Formula; Symmetry; Functional; Lowest optical phonon frequency at Γ (imaginary shown as negative) [1/cm]
In5Pd2Sr; Immm, #71; r2SCAN; 40.98
GaScTe3; Cmc2_1, #36; rVV10; 33.45
AlGa3P4; P3m1, #156; GFN1-xTB (tight binding); 59.57
MoNb5; Cmmm, #65; PET-OMat-S (machine-learned potential); 110.9